Simulation summary

When KLiCrO4 [I-4] is calculated with r²SCAN, the calculated Eg is 3.15 eV.
When Ru2FeAl [Fm-3m] (-0.8% biaxial strain in the (110) plane) is calculated with LDA (remark: not the ground state), the calculated Eg is 0.00 eV.
We ran rSCAN on rhombohedral Sr2BiSbO6 [R-3] (pressurized to 12 GPa) and found that its calculated Eg is 2.92 eV.
We ran r²SCAN on tetragonal Ir2Ni4Sn2C [P4/mmm] and found that its calculated Eg is 0.00 eV.
We ran HSE on trigonal sodium titanium disulfide [P-3m1] (pressurized to 15 GPa) and found that its calculated Eg is 0.00 eV.
We ran evGW0@r2SCAN on rhombohedral Ag7Zr6F31 [R-3] (uniaxial strain ∥ [11-20]: -1%) and found that its calculated Eg is 6.28 eV.
We ran HSE on Mo3NP [Cmcm] (on the lattice of Cr3NP) and found that its calculated Eg is 0.00 eV.
When In2PbZrO6 [R3] is calculated with mTASK, the calculated Eg is 3.73 eV.
When trigonal ordered Ga0.5Al0.5Se0.875S0.125 [P3m1] (pressurized to 1.5 GPa) is calculated with LDA, the calculated Eg is 0.94 eV.
We ran GGA-PBEsol on monoclinic FePt2Ni6 [C2/m] and found that its calculated Eg is 0.00 eV.
When hexagonal NdCuPb [P63/mmc] is calculated with LDA+U (remark: not the ground state), the calculated Eg is 0.00 eV.
We ran TPSSh on ZnN6 [C2] (at 2 GPa) and found that its calculated Eg is 4.19 eV.